crystal & case & theory & remark & bond strength (BDE, 0 K) [eV] \\
\hline
gas-phase dissociation Zn(acac)2 → Zn(acac) + acac & acac: acetylacetonato & B2GP-PLYP-D3(BJ)//ωB97X-D3(BJ) & not checked against measurements & 4.40 \\
gas-phase dissociation Ru(CO)2(CNMe) → Ru(CO)2 + CNMe & CNMe: methyl isocyanide & B2GP-PLYP-D3(BJ)//ωB97X-D3(BJ) & not checked against measurements & 2.02 \\
gas-phase dissociation B(vinyl)Cl2 → B(vinyl)Cl + Cl & - & ωB97M-V//ωB97X-D3(BJ) & not checked against measurements & 5.30 \\
F atom loss from gaseous GeF3Cl to form GeF2Cl & - & CCSD(T)//ωB97X-D3(BJ) & not checked against measurements & 5.38 \\
gas-phase dissociation RhCp(py) → RhCp + pyridine & py: pyridine & PBE0-D3(BJ)//ωB97X-D3(BJ) & not checked against measurements & 2.04 \\
H atom loss from gaseous RuHCl2 to form RuCl2 & - & CCSD(T)//ωB97X-D3(BJ) & not checked against measurements & 2.29 \\
gas-phase dissociation Ti(iPr)(OMe)3 → Ti(iPr)(OMe)2 + OCH3 & - & r2SCAN-D4//ωB97X-D3(BJ) & not checked against measurements & 4.49 \\
the gas-phase dissociation tBuSH → tBu + SH & parent molecule: tert-butanethiol & CCSD(T)//ωB97X-D3(BJ) & not checked against measurements & 3.08 \\
I atom loss from gaseous SiCl3I to form SiCl3 & - & ωB97M-V//ωB97X-D3(BJ) & not checked against measurements & 3.08 \\
reaction Ru(OH)2(g) → Ru(OH)(g) + OH(g) & - & ωB97M-V//ωB97X-D3(BJ) & not checked against measurements & 3.87 \\
gas-phase dissociation Mo(NtBu)Cl → MoCl + NtBu & - & r2SCAN-D4//ωB97X-D3(BJ) & not checked against measurements & 4.56 \\
the gas-phase dissociation AlH2(nBu) → AlH2 + nBu & - & ωB97M-V//ωB97X-D3(BJ) & not checked against measurements & 3.42 \\